Formula  Space group  System  Functional  Result
monoclinic YWAs3  P21/m, #11  -1% biaxial strain parallel to (001)  r2SCAN  reflectance at 589 nm 37.85 %; refractive index at 589 nm 2.629; extinction coefficient at 589 nm 1.937; refractive index at 193 nm 1.534; extinction coefficient at 193 nm 1.653
SrMnHgGa2  P4/mmm  -  PBEsol  reflectance at 589 nm 46.05 %; refractive index at 589 nm 4.077; extinction coefficient at 589 nm 2.110; refractive index at 193 nm 0.990; extinction coefficient at 193 nm 1.921
tetragonal Ba2Li2STeF2  P4mm, #99  -  HSE06+BSE  reflectance at 589 nm 14.70 %; refractive index at 589 nm 2.243
tetragonal Hg2Cd2S3Te  P4mm, #99  -  LDA  reflectance at 589 nm 34.31 %; refractive index at 589 nm 3.333; extinction coefficient at 589 nm 1.233; refractive index at 193 nm 1.635; extinction coefficient at 193 nm 1.703